Computed values

compound & symmetry & case & theory & result \\
\hline
rhombohedral calcium magnesium tin telluride (Ca3MgSnTe5) & R3m & - & r2SCAN+rVV10 & theoretical band gap 1.36 eV \\
CoZr4(AsO4)6 & Pc & - & r2SCAN+U & bulk modulus 40 GPa \\
monoclinic CuGaAlO6P & Cc & (0 1 0) slab & r²SCAN & surface energy 0.62 J/m2 \\
monoclinic Ba24LiN8F23 & Cm & - & r2SCANh & volume 22.9 Å³/atom \\
rhombohedral Ac3CsSb2S2 & R-3m & - & HSE & theoretical least direct gap 1.29 eV; theoretical band gap with spin-orbit coupling 0.60 eV \\
tetragonal Ac2LaBa2AsS4 & I4/mmm & - & r²SCAN & formation energy -2.27 eV/atom \\
monoclinic Nb-Ni-Pd compound NbNi2Pd & P2_1/m & (0 0 1) slab, slab: large & BEEF-vdW, on RPBE's structures & adsorption energy of C by BEEF-vdW 3.21 eV; adsorption energy of O by BEEF-vdW -0.87 eV; adsorption energy of C less that of O by BEEF-vdW 4.08 eV \\
cubic TiGeF6 & P2_13 & - & r²SCAN & net magnetic moment 0.00 μB/atom \\
rhombohedral Ge5O25As6 & R-3 & - & r²SCAN & net magnetic moment 0.00 μB/atom \\
Mg4Bi3 & P-3m1 & (0001) surface & r2SCAN+rVV10 & work function 5.27 eV \\
CuCdZnTe3 & Cm & (110) surface & r2SCAN+rVV10 & surface energy 0.49 J/m2 \\
hexagonal Ba-Cu-Ga compound Ba2CuGa & P6_3/mmc & - & rev-vdW-DF2 & volume 36.8 Å³/atom \\
chrysoberyl (beryllium aluminate) & - & - & DD-RSH-CAM & theoretical excess of the least direct gap over the band gap by DD-RSH-CAM 0.00 eV \\
cubic Dy-Lu-Os-Al compound Dy5Lu3Os2Al2 & F-43m & - & r²SCAN & mean energy of a set of vacancies 1.68 eV \\
tetragonal bismuth magnesium tantalum oxide (BiMgTaO6) & P-42_1m & - & r²SCAN & net magnetic moment 0.00 μB/atom \\
Ni2Pd4Zn5Sb2 & R-3m & - & r²SCAN & bulk modulus 57 GPa \\